Simulation summary

crystal; space group; system; method; ε(0)
SbNbO4; P21/c, No. 14; -; DFT-PBEsol; 37.0
SrCaNCl; R3m, No. 160; ε_biax = +2.4% in the (0001) plane; DFT-PBE; 17.1